First-principles data

clean (001) face of HfO2 in the monoclinic phase, surface O atom (bonded to 2 Hf, and to Si of the adsorbate; 0.1 Å above the adsorbate-free surface's top heavy atom) beside intact adsorbed Si2H6, coverage 0.95 per nm² | r2SCAN+rVV10 (remark: the surface is metastable, as it has a lower form; at best metastable, as a reacted form is lower; a bond of the surface opens) | shortest O-Hf bond distance: 2.11 angstrom | longest O–Hf bond length: 2.20 angstrom | surface–adsorbate O–Si bond length: 1.70 angstrom
Si0.5Ge0.5(100) surface with OH on the Si atom and H on the Ge atom of every dimer, on alternating sides of the dimer row, etch step (*GeH)(*Si)2Si(OH) + HF(g) + HF(g) → (*GeH)(*Si)SiF(OH) + *SiH + HF(g) (HF breaking the Si-Si back bond, with a second HF as the proton's relay), at the Si that starts bonded to O at 1.66, Si at 2.35, Si at 2.36 and Ge at 2.47 Å, whose 2.35 Å bond breaks, 1.22 nm² cell | r2SCAN+rVV10 (remark: its k-points omit Γ, so the gap may be too wide; one random arrangement of the alloy) | computed band gap of the thin slab before the reaction step, including surface states: 1.49 eV | computed HOMO–LUMO gap of the thin slab after the step (including surface states, any gaseous product removed): 1.64 eV
interstitial H in amorphous In-Al-Zn oxide (In:Al:Zn = 3:1:2), 154-atom sample no. 1 | DD-PBE0 + transition-state theory with r2SCAN prefactors (remark: a learned potential made the glass; the activation energy is too high, to judge by measurements on In-Ga-Zn oxides) | activation energy E_a for diffusion of the defect with charge +1 between 100 and 400 °C: 1.28 eV | log10 of the Arrhenius prefactor of the diffusivity in cm²/s for charge +1 between 100 and 400 °C: -1.3
amorphous In-Zn oxide (In:Zn = 1:3), O atom (bonded to 2 In and 2 Zn; 3.14 Å from the defect) at an O vacancy (charge 0; the missing O was bonded to 2 In and 2 Zn; nearest metals Zn at 1.8 Å, In at 2.2 Å, In at 2.2 Å, Zn at 2.4 Å and Zn at 3.1 Å) | r²SCAN (remark: not checked against measurements; a learned potential made the glass; it may ionize in a larger cell; with the core hole its sign may differ) | O 1s BE shift (initial state only) vs. mean O BE of the defect-free film: 0.26 eV | initial-state O 1s core-level binding energy shift relative to the same atom in the defect-free structure: 0.10 eV
initially clean Nb(110) after adsorption of 3.3 O atoms per nm², 0.92 nm² cell | rev-vdW-DF2//r2SCAN+rVV10 (remark: r2SCAN+rVV10 missed its lab check on level shifts) | surface work function: 4.53 eV | change in surface work function compared with the surface before modification: -0.19 eV
a 2-atom Fe cluster on α-cristobalite SiO2(101) with 4.9 single silanols per nm², lowest heaped or upright form | r2SCAN+rVV10 | closest Fe···Fe contact within the cluster: 2.09 angstrom | distance to the nearest surface O atom: 2.13 angstrom | Σq_Bader over the cluster atoms: 0.21 e | net spin magnetisation of the cluster by Hirshfeld partitioning: 6.1 μB | cluster–substrate binding energy excluding the relaxation of the detached cluster (positive = bound): 1.15 eV
a-Zn2SiO4, reaction Zn-O + H2 → Zn-H + H-O of one molecule with one Zn-O bond, at one 3.36 Å bond picked for a low transition state, with the attacked Zn bonded to 3 O, and the leaving O to 1 Si and 2 Zn at angles of 65°, 113° and 139° to the bond | r2SCAN on r2SCAN+rVV10 geometries (remark: not checked against measurements; a learned potential made the glass; other bonds change too; the search is unsure in glasses with a metal; counted from a lower form of the glass) | insertion energy of the intact molecule from the gas phase to a site beside the bond in the empty glass: -0.16 eV
intermediate in the aqueous cleavage of the Si-C bond of SiF3-C2H5 (a cluster model of a low-k film, as made or after a plasma) by OH⁻, 3 further explicit waters, etchant at 1 mol/L, associative path; at this point: adduct | ωB97M-V/SMD//B3LYP-D4 | Wiberg bond order between the central Si and the leaving C: 0.75 | IAO charge on the central Si atom: 1.91 e | IAO charge on the leaving C: -0.74 e | Si-O WBO (newly formed bond): 0.68
one H sitting in an O vacancy of amorphous In-Sb oxide having In:Sb = 5:1, Fermi level at the conduction band minimum, against ½O2 and ½H2 | HSE06 (relaxed in HSE06) (remark: a learned potential made the glass; not checked against measurements; some of its traps are shallow in r2SCAN, and may ionise in a larger cell) | σ(E_f) over sites, q = -1: 0.24 eV
the reaction H2O2* → OOH* + H* on Mo(110) precovered with 2.3 (EtCp) per nm², 1.75 nm² cell | harmonic transition-state theory on optB88-vdW//rev-vdW-DF2 (remark: the same calculation in rev-vdW-DF2 missed its lab check on clean surfaces' barriers; any barrier to entering the layer is left out; only an estimate, as no saddle converged; may be too fast, as any rise to the separated fragments isn't counted) | base-10 logarithm of the reaction probability per incident gas molecule at 300 °C, if not blocked by the layer: 0.0
Tl-doped 4H-SiC (P6₃mc, 3.0×10²¹ cm⁻³, 6.25% of Si sites substituted), periodic array of neutral dopants, site beside 4 C (hexagonal), at the undoped r2SCAN lattice, site symmetry 3m, no spin-orbit coupling | LAK on r2SCAN geometries (remark: not checked against measurements; another form is close in energy, and other methods may prefer it; its carriers are neither clearly free nor bound; the valence band edge is ill-defined) | doping-induced valence-band-edge shift ΔE_v for the lowest split component (majority spin): -0.290 eV | spectral weight of the lowest level of the split valence band edge (majority spin): 61 % | energy shift on doping of the second-lowest component of the split valence band maximum in the majority-spin channel: 0.694 eV | spectral weight of the second-lowest VBM-derived level (majority spin): 28 %
hydroxylated (-111) face of monoclinic-phase ZrO2 bearing 4.5 bridging OH groups per square nanometer, surface Zr atom (bonded to 6 O, and to N of the adsorbate; 1.4 Å below the adsorbate-free surface's top heavy atom) beside intact adsorbed Zr(NMe2)4, coverage 0.75 per nm² | r2SCAN+rVV10 (remark: a bond of the surface opens) | shortest Zr-O bond distance: 2.07 angstrom | longest Zr–O bond length: 2.30 angstrom | surface–adsorbate Zr–N bond length: 2.41 angstrom